Computed values

PBEsol ΔSCF on r2SCAN+rVV10 geometries run on amorphous SiO2 surface with OH at an areal density of 4.1 nm⁻², surface O atom (bonded to Si; accepting 2 H bonds from O; 0.6 Å below the adsorbate-free surface's top heavy atom) beside reacted 1,3-dimethylimidazol-2-ylidene (turned into C5H9N2 (with H from the slab, with no bond to the surface)), adsorbate coverage of 0.69 per nm² (remark: its lab check passed, but had no case like this; one small patch, and a learned potential made the glass; the surface is metastable, as it has a lower form; other products may be lower) finished: core-level O 1s binding energy (from the vacuum level of the adsorbate-free surface, calibrated to one measured line) = 535.63 eV, core-level O 1s binding-energy shift (relative to the substrate's own line) = -2.53 eV
harmonic transition-state theory on optB88-vdW//rev-vdW-DF2 run on reaction Al(CH3CH(CH2)CH3)2(CH2CHCH2)* → Al(CH3CH(CH2)CH3)2* + CH2CHCH2* on Al/Rh-terminated RhAl(110) (remark: the same calculation in rev-vdW-DF2 missed its lab check on barriers; a bond is so stretched that an adsorbate may be little more than its pieces; the barrier may be far too high, as the path may not begin at the reactant's lowest pose; the path may not begin at the reactant's pose; no saddle was found on the path) finished: log10 of the forward rate constant in s⁻¹ (200 °C) = 8.5, log10 of the forward rate constant in s⁻¹ (300 °C) = 9.3, log10 of the forward rate constant in s⁻¹ (400 °C) = 9.9
r2SCAN+rVV10 run on free-standing rutile (P42/mnm) TiO2(100) slab with 6 cation layers, cell: 2×2, cell area: 54 Å², H2O uptake: 3 per face per cell (remark: not checked against measurements) finished: effective coordination number in cation layer 1 (counted from the surface, mean of both faces) = 5.1, effective coordination number in cation layer 2 (counted from the surface, mean of both faces) = 5.8, effective coordination number in cation layer 3 (counted from the surface, mean of both faces) = 5.9
r2SCAN run on amorphous 2:1:2 indium-gallium-zinc oxide, O atom (bonded to 2 In, 1 Ga and 1 Zn at 2.01 to 2.20 Å), defect-free, melt-quenched sample 2 (remark: such values missed their lab check; a learned potential made the glass) finished: quadrupole coupling C_Q of ¹⁷O = 1.80 MHz, field-gradient asymmetry η = 0.63
transition-state theory on r2SCAN+rVV10 run on amorphous MoO3 with an OH density of 4.1 nm⁻², as a model of native Mo oxide, HfCl4 adsorbed on a full inhibitor layer of aniline (bound by aniline + OH* → C6H6N* + H2O; 2.7 per nm²), less one molecule per cell,, slab cell with a surface area of 1.46 nm² (remark: not checked against measurements; one patch of a glass that a learned potential made; with estimated vibrations) finished: Arrhenius activation energy of molecular desorption (250 °C) = 1.37 eV, log10 of the prefactor of molecular desorption in s⁻¹ (250 °C) = 17.8, log10 of the rate constant of molecular desorption in s⁻¹ (150 °C) = 1.5, log10 of the rate constant of molecular desorption in s⁻¹ (250 °C) = 4.6, log10 of the rate constant of molecular desorption in s⁻¹ (350 °C) = 6.7
ωB97M-V//ωB97X-D3(BJ) run on Cl⁻ + MoBr4⁺ ion-pair channel of gas-phase MoClBr4 under electron impact (remark: not checked against measurements) finished: thermochemical threshold energy at 0 K = 6.71 eV
ωB97M-V//ωB97X-D3(BJ) run on gas-phase dissociative electron attachment e⁻ + SnEtCl → SnEt + Cl⁻ (remark: not checked against measurements) finished: thermochemical threshold energy at 0 K = 0.41 eV
r2SCAN ΔSCF on r2SCAN+rVV10 geometries run on Ir(111)-(2×2)-O (θ = 1/4, fcc sites), C atom (bonded to 3 H and C; 1.8 Å above the adsorbate-free surface's top heavy atom) of intact adsorbed C2H6, adsorbate coverage of 0.98 per nm² finished: core-level C 1s binding energy (from the Fermi level, calibrated to one measured line) = 283.48 eV
HSE06 on r2SCAN geometries run on amorphous In-Ga-Zn oxide (In:Ga:Zn = 4:2:3), O atom (bonded to 2 In and 2 Ga; 3.03 Å from the defect) at an O vacancy holding one H (charge -1; as H on metal; the missing O was bonded to 2 In and 1 Ga; nearest metals Ga at 1.7 Å, In at 2.1 Å, Zn at 2.7 Å, In at 3.4 Å and Zn at 3.5 Å) (remark: such values missed their lab check; a learned potential made the glass; it may ionize in a larger cell; metals trap two of the electrons, and in HSE06 such forms are almost never as stable as charge +1; includes a lasting rearrangement of the glass) finished: quadrupole coupling C_Q of ¹⁷O = 4.52 MHz
r2SCAN run on B at the Ir/β-Si3N4 coincidence phase boundary, (111) plane of Ir against (0001) plane of β-Si3N4, on the highest-compression Ir site, 1 solute per 1.60 nm², 25:3 surface-cell ratio, 30° in-plane rotation, Si3N4 under 3.2% and 3.2% strain (remark: not checked against measurements; an idealized interface, with no sites tried inside the Si3N4) finished: segregation energy from an interstitial site in bulk Ir (negative if bound) = -0.75 eV
r2SCAN on HSE06 geometries run on sinoite (Si2N2O), Vac_{O} defect, charge +1, spin 1/2, about Cs symmetry, nucleus: N with 3 Si at 1.69 to 1.75 Å, 1.69 Å from the atom with the most spin, mean of 2 alike, the higher in isotropic coupling's size of 2 such (remark: this charge is never the stable one; in a test radical the isotropic part was over 25% off the all-electron value) finished: isotropic ¹⁴N hyperfine coupling a = 14.7 MHz, axial ¹⁴N hyperfine coupling b (A∥ = a + 2b) = 3.00 MHz
r2SCAN run on interstitial O in amorphous In2O3, Fermi level at the conduction band minimum, against ½O2 (remark: a learned potential made the glass; not checked against measurements, and a related check on crystals missed) finished: standard deviation over sites of the formation energy (charge 0) = 0.27 eV, standard deviation over sites of the formation energy (charge -2) = 0.47 eV
r2SCAN+rVV10 run on bulk Ru (P63/mmc), etch reaction Ru(s) + 2 HCl(g) + PMe3(g) → RuCl2(PMe3)(g) + H2(g) (remark: another spin state is close in energy) finished: overall reaction energy per atom removed = 0.82 eV
RPBE//rev-vdW-DF2 run on decomposition of the SiCl adsorbate to Cl and Si adatoms on rhodium (111) (remark: not checked against measurements) finished: reaction energy (each species adsorbed separately) = 0.49 eV
rev-vdW-DF2 run on an adlayer of MeCp on Hf/N-terminated HfN(100), 1.03 nm² cell (remark: the program warned about an electronic state) finished: work function (2.9 per nm²) = 3.48 eV, mean Bader charge per adsorbate (2.9 per nm²) = -0.65 e, work function (3.9 per nm²) = 3.81 eV, mean Bader charge per adsorbate (3.9 per nm²) = -0.62 e
transition-state theory on r2SCAN+rVV10 run on a-Ta2O5 slab with 4.7 surface OH per nm², reaction [C4H9O3P]H* + Hf(NMe2)4 → [C4H9O3P]Hf(NMe2)3* + HNMe2 (Hf(NMe2)4 = tetrakis(dimethylamido)hafnium) at a full inhibitor layer of butylphosphonic acid (bound by BuPO3H2 + OH* → PC4H10O3* + H2O; 4.7 per nm²), 1.27 nm² supercell, gas pressure 10 Pa (remark: not checked against measurements; an unconfirmed saddle; one patch of a glass that a learned potential made; the slab has a lower form; with estimated vibrations) finished: Arrhenius activation energy of the reaction from the adsorbed state (250 °C) = 0.93 eV, log10 of the prefactor of the reaction from the adsorbed state in s⁻¹ (250 °C) = 10.9, log10 of the rate constant of the reaction from the adsorbed state in s⁻¹ (250 °C) = 1.9, log10 of the reaction probability per collision (250 °C) = -11.6
LAK + Boltzmann transport with a constant mean free path run on LaMgCu2 (P6_3/mmc, No. 194), r2SCAN-relaxed structure (remark: the same calculation in r2SCAN missed its lab check; so anisotropic that a polycrystal's value can lie far from the mean) finished: apparent carrier density from the size of the mean Hall coefficient at 295 K = 4.29 ×10²² cm⁻³, Hall mobility at 295 K per nm of mean free path = 1.10 cm²/(V s)
LDA run on polar orthorhombic HfO2 containing Zr on 25% of the cation sites in a planar arrangement, adjacent cation planes normal to the a axis being filled in turn, polarization flipped uniformly in a stress-free Hf24Zr8O64 cell, Pbcm route with oxygen moving to the other side of the cation planes (remark: the same calculation in r2SCAN+rVV10 missed its lab check; real films switch at far lower fields) finished: intrinsic coercive field from the path's steepest slope (forward) = 17.2 MV/cm, intrinsic coercive field from the path's steepest slope (backward) = 17.1 MV/cm
scalar-relativistic r2SCAN run on isolated neutral Cl–Zn diatomic system, lowest electronic state found, relative to the separated-atom limit (remark: not checked against measurements) finished: interaction energy (1.8 Å apart) = -1.283 eV, interaction energy (2 Å apart) = -2.302 eV
binary-encounter-Bethe (BEB) theory on Hartree-Fock orbitals with an ωB97M-V threshold run on gaseous CuCl(CO), name: carbonylchlorocopper (remark: not checked against measurements; Hartree-Fock's electronic state may differ from DFT's) finished: total electron-impact ionization cross section at 100 eV = 8.60 Å², total electron-impact ionization cross section at 200 eV = 7.47 Å², total electron-impact ionization cross section at 500 eV = 4.88 Å², total electron-impact ionization cross section at 1000 eV = 3.13 Å²
HSE06 on r2SCAN geometries run on amorphous 2:3:1 indium-gallium-zinc oxide, O atom (bonded to 1 In, 2 Ga and 1 Zn; 2.73 Å from the defect) at an O vacancy (charge 0; the missing O was bonded to 1 In and 2 Ga; nearest metals Ga at 1.5 Å, Ga at 1.5 Å, In at 2.3 Å, Ga at 2.7 Å and Ga at 3.5 Å) (remark: such values missed their lab check; a learned potential made the glass; the sign means little, as η is near 1) finished: quadrupole coupling C_Q of ¹⁷O = -3.12 MHz
DD-r2SCAN run on diamond-cubic Ge (Fd-3m), Ir on Ge's site, net spin 1 μB at charge 0 and 0 μB at charge -1 (remark: the spin is unsure; the carrier changes its orbital on the way; from an extrapolated curve; such barriers missed their lab check, and real ones can be far lower) finished: classical capture barrier from the configuration-coordinate curves (electron capture at charge 0) = 0.00 eV, classical capture barrier from the configuration-coordinate curves (hole capture at charge -1) = 0.22 eV
r2SCAN-D4//ωB97X-D3(BJ) run on Cl⁺ + As + 2e⁻ channel in the electron ionization of gas-phase AsCl (remark: not checked against measurements) finished: thermochemical threshold energy at 0 K = 16.32 eV
RPBE//r2SCAN+rVV10 run on F-terminated β-Ga2O3(010) (11.6 F/nm²), reaction Ga* + F* + HNMe2(g) → Ga(NMe2)* + HF(g) at a top Ga atom (originally bonded to 3 F and 2 O), A = 1.37 nm² per surface cell (remark: not checked against measurements; the surface is metastable, as it has a lower form) finished: reaction energy of the ligand's uptake = 0.02 eV
r2SCAN run on wurtzite GaN with Gd on 16.7% of the cation sites, (0001) film at +3% biaxial strain, one quasi-random Ga40Gd8N48 cell, uniform polarization reversal through the layered hexagonal structure (remark: the same calculation in r2SCAN+rVV10 missed its lab check; real films switch at far lower fields) finished: intrinsic coercive field from the path's steepest slope (forward) = 29.3 MV/cm, intrinsic coercive field from the path's steepest slope (backward) = 29.4 MV/cm
RPBE on rescaled PBEsol geometries run on Co (P6_3/mmc, No. 194), freestanding 0.64 nm thick membrane with (10-10) surface orientation, made, 6 atomic layers thick, both Co surface layers 0.71 Å above the subsurface layer as cut, current in the [0001] direction at 300 K (remark: not checked against measurements) finished: ballistic conductance per width (Fermi level shifted by -0.2 eV) = 8.77 G₀/nm, ballistic conductance per width (Fermi level shifted by -0.1 eV) = 7.86 G₀/nm, ballistic conductance per width (Fermi level shifted by +0.1 eV) = 7.62 G₀/nm, ballistic conductance per width (Fermi level shifted by +0.2 eV) = 9.24 G₀/nm
optB88-vdW//r2SCAN+rVV10 run on TiN(100) (clean surface), tricarbonyl(2,3-dimethylbutadiene)ruthenium adsorbed on a full inhibitor layer of 3-hexyne (bound by hexyne → C6H9* + ½ H2; 2.8 per nm²), slab cell with a surface area of 1.78 nm² (remark: not checked against measurements; its electronic state is in doubt) finished: molecular adsorption energy (negative if bound) = -0.75 eV
HSE06 on r2SCAN+rVV10 geometries run on polar orthorhombic (Pca21) HfO2, (011) film at -3% biaxial strain, uniform polarization reversal with the polar and spacer layers swapping roles finished: calculated band gap (at the transition state) = 6.32 eV
transition-state theory on ωB97M-V//r2SCAN+rVV10 run on non-crystalline Si3N4 with 4.3 surface NH2 and 4.3 surface NH per square nanometer, reaction N-H* + AlCl3 → N-AlCl2* + HCl, 1.16 nm² supercell, gas pressure 10 Pa (remark: r2SCAN+rVV10 missed its lab check on sticking probabilities; its edge-sharing tetrahedra may be unusually reactive; one patch of a glass that a learned potential made; the adsorbed by-product has given its proton to another atom; the slab has a lower form) finished: log10 of the reverse rate constant in s⁻¹ (250 °C) = 9.6
detailed balance with unit sticking on r2SCAN+rVV10//rev-vdW-DF2 run on NiCl2 on the mixed aluminum/nickel-terminated NiAl (110) surface (remark: the same calculation in rev-vdW-DF2 missed its lab check on binding energies) finished: log10 of the desorption rate constant in s⁻¹ (200 °C) = -12.1, log10 of the desorption rate constant in s⁻¹ (300 °C) = -7.1, log10 of the desorption rate constant in s⁻¹ (400 °C) = -3.6
HSE06-D3//r2SCAN+rVV10 run on W(CO)6 adsorbed on hydroxylated monoclinic ZrO2(-111) with 4.5 × 10¹⁴ bridging OH per cm², adsorbed as the whole molecule, 0.75 per square nanometre (remark: not checked against measurements) finished: adsorption energy (negative if bound) = -0.85 eV
r2SCAN+rVV10 run on anatase TiO2 supercell of 16 formula units with 2 Ga and 1 Mo substituting for Ti, lowest-energy configuration in the search, zero-stress geometry, symmetry P-4m2, a ≤ b along the parent anatase axes (remark: this method missed its lab check) finished: soft-mode frequency along a = 255 cm-1, soft-mode frequency along b = 255 cm-1, soft-mode frequency along c = 328 cm-1, soft-mode share of the ionic permittivity along a = 0.54, soft-mode share of the ionic permittivity along b = 0.54, soft-mode share of the ionic permittivity along c = 0.52